{"formula": "single S atom on free-standing 1L h-BN with a four-atom vacancy of one N plus its three first neighbours", "xc": "RPBE-D3(0) on r2SCAN+rVV10 geometries", "remark": "barely checked against measurements", "Eb (most stable site, vs. free atom, positive when bound) [eV]": 5.21}
{"formula": "Mo", "sg": "No. 229", "case": "pair of substitutional Ru and Cl atoms on the Mo sublattice, 108-site supercell, 4.76 Å apart on lattice sites 4.46 Å apart, no shared host neighbours", "xc": "r²SCAN", "remark": "this method missed its lab check on indium's pairs in Cu and Ag", "pair binding energy (positive when binding is favorable) [eV]": 0.042}
{"formula": "Al", "sg": "Fm-3m", "case": "Ti-P pair (Ti on Al's site and P on Al's site), 108-site supercell, 4.66 Å apart, on lattice sites 4.88 Å apart, sharing 2 host neighbours", "xc": "PBEsol on rescaled r2SCAN geometries", "remark": "the same calculation in r2SCAN missed its lab check on indium's pairs in Cu and Ag", "pair binding energy (positive when binding is favorable) [eV]": 0.045}
{"formula": "single C atom on free-standing monolayer 1H-WSe2 with two Se vacancies, one per face, as close together as possible", "xc": "rev-vdW-DF2 on r2SCAN+rVV10 geometries", "remark": "barely checked against measurements", "Eb (most stable site, vs. free atom, positive when bound) [eV]": 8.17}
{"formula": "one Nb atom on free-standing monolayer 1T-HfS2 with two S vacancies, one in each face and as close as they can be", "xc": "r2SCAN+rVV10", "remark": "this method missed its lab check", "Eb at the lowest-energy site, relative to the free atom (positive = bound) [eV]": 5.28, "transition-state energy relative to the isolated atom, for passage through the sheet [eV]": -3.16, "ΔE at the most stable site vs. bulk Nb [eV]": 1.48, "transition-state energy for passing through the sheet, relative to bulk Nb [eV]": 3.60, "energy at the most stable site relative to an adatom on the pristine sheet [eV]": -0.84, "energy of the penetration transition state referenced to the adatom on the pristine sheet [eV]": 1.28}
{"formula": "one Cl atom on free-standing monolayer 1H-WSe2 with one Se vacancy in the upper face", "xc": "rev-vdW-DF2 on r2SCAN+rVV10 geometries", "remark": "barely checked against measurements", "Eb (most stable site, vs. free atom, positive when bound) [eV]": 2.97, "deepest-site binding energy relative to ½ Cl2 (negative if favourable) [eV]": -1.55, "energy relative to an adatom on the pristine sheet, at its deepest site [eV]": -1.81}
{"formula": "one Cd atom on free-standing monolayer 1H-WSe2 with O in place of one Se of the upper face", "xc": "HSE06+rVV10 on r2SCAN+rVV10 geometries", "remark": "the same calculation in r2SCAN+rVV10 missed its lab check", "Eb at the lowest-energy site, relative to the free atom (positive = bound) [eV]": 0.43, "transition-state energy relative to the isolated atom, for passage through the sheet [eV]": 5.10, "energy at the most stable site relative to an adatom on the pristine sheet [eV]": -0.19, "energy of the penetration transition state referenced to the adatom on the pristine sheet [eV]": 5.34}
{"formula": "one O atom on free-standing monolayer 1H-MoS2 with one S vacancy in the upper face", "xc": "HSE06-D3(BJ) on r2SCAN+rVV10 geometries", "remark": "barely checked against measurements", "Eb (most stable site, vs. free atom, positive when bound) [eV]": 6.82, "deepest-site binding energy relative to ½ O2 (negative if favourable) [eV]": -4.14, "energy relative to an adatom on the pristine sheet, at its deepest site [eV]": -3.61}
{"formula": "Nb", "sg": "No. 229", "case": "pair of substitutional titanium (replacing niobium) and interstitial oxygen atoms, periodic simulation cell of 108 sites", "xc": "PBEsol on rescaled r2SCAN geometries", "remark": "not checked against measurements", "binding energy of the lowest-energy configuration found (positive = attractive) [eV]": 0.541}
{"formula": "Cu", "sg": "Fm-3m", "case": "V-C pair (V on Cu's site and interstitial C), 108-site supercell, 4.06 Å apart, sharing 1 host neighbour, C beside 6 Cu", "xc": "PBEsol on rescaled r2SCAN geometries", "remark": "not checked against measurements", "pair binding energy (positive when binding is favorable) [eV]": 0.010}
{"formula": "Ru", "sg": "P63/mmc", "case": "B-O pair (interstitial B and interstitial O), 96-site supercell, 2.44 Å apart, sharing 2 host neighbours, B beside 6 Ru, O beside 4 Ru", "xc": "PBEsol on rescaled r2SCAN geometries", "remark": "not checked against measurements; may not be converged with the cell's size", "pair binding energy (positive when binding is favorable) [eV]": -0.231}
{"formula": "one B atom on free-standing monolayer h-BN with a four-atom hole (one B and its three neighbours)", "xc": "HSE06-D3(BJ) on r2SCAN+rVV10 geometries", "remark": "barely checked against measurements", "Eb (most stable site, vs. free atom, positive when bound) [eV]": 4.07, "energy relative to an adatom on the pristine sheet, at its deepest site [eV]": -3.47}
{"formula": "single O atom on free-standing 1L h-BN with a four-atom vacancy of one N plus its three first neighbours", "xc": "HSE06-D3(BJ) on r2SCAN+rVV10 geometries", "remark": "barely checked against measurements", "Eb (most stable site, vs. free atom, positive when bound) [eV]": 4.88}
{"formula": "one Si atom on isolated single-layer h-BN with a tetravacancy (N + 3 nearest neighbours) whose 6 rim atoms are O-substituted", "xc": "HSE06-D3(BJ) on r2SCAN+rVV10 geometries", "remark": "barely checked against measurements", "Eb (most stable site, vs. free atom, positive when bound) [eV]": 0.57, "energy relative to an adatom on the pristine sheet, at its deepest site [eV]": 0.21}
{"formula": "W", "sg": "No. 229", "case": "pair of substitutional aluminum (replacing tungsten) and interstitial oxygen atoms, 108-site supercell, pair separation 3.64 Å, 1 common host neighbor, O coordinated by 4 W", "xc": "PBEsol on rescaled r2SCAN geometries", "remark": "not checked against measurements; the interaction reaches far, so further shells and periodic images may matter", "pair binding energy (positive when binding is favorable) [eV]": 0.028}
{"formula": "Na on free-standing pristine graphene under +4% biaxial strain (tensile)", "xc": "RPBE on r2SCAN+rVV10 geometries", "remark": "the same calculation in r2SCAN+rVV10 missed its lab check", "Eb at the lowest-energy site, relative to the free atom (positive = bound) [eV]": 0.83, "transition-state energy relative to the isolated atom, for passage through the sheet [eV]": 11.32}